First-principles data

BaSrAuSb in F-43m by r2SCAN+rVV10 and r2SCAN => mean longitudinal optical phonon energy 16 meV
LaSbS3 in P21/c by r2SCAN+rVV10 and r2SCAN => mean longitudinal optical phonon energy 26 meV
Sr2Zn2O2SeS in P3m1 by DFT-r2SCAN => mean longitudinal optical phonon energy 41 meV
BaMg5As4 in P-3m1 by DFT-r2SCAN => mean longitudinal optical phonon energy 27 meV
Zn3WN4 in Pmn21 by DFT-r2SCAN => mean longitudinal optical phonon energy 67 meV
IrSi3P2 in P1 by DFT-r2SCAN => mean longitudinal optical phonon energy 36 meV
alpha-yttrium fluorosulfide by DFT-r2SCAN => mean longitudinal optical phonon energy 46 meV
C40 chromium disilicide by DFT-r2SCAN => mean longitudinal optical phonon energy 58 meV
Sb2S3 in R-3m by r2SCAN+rVV10 and r2SCAN => mean longitudinal optical phonon energy 28 meV
beryllium diphosphide in P21/c by DFT-r2SCAN => mean longitudinal optical phonon energy 68 meV
BaSrSeS in R3m by r2SCAN+rVV10 and r2SCAN => mean longitudinal optical phonon energy 28 meV
tin selenohypodiphosphate in Pc by r2SCAN+rVV10 and r2SCAN => mean longitudinal optical phonon energy 15 meV